According to r²SCAN, polar orthorhombic HfO2 (space group Pca2_1) with 6.25% of the cations replaced by Al and 3.12% by W (cell and ions relaxed to zero stress, single Hf29Al2WO64 SQS cell, single-domain state, 1 along the long axis, 3 along P measured from the fluorite phase) (remark: not checked against measurements) has an elastic modulus C44 of 89 GPa, an elastic modulus C55 of 64 GPa and an elastic modulus C66 of 115 GPa.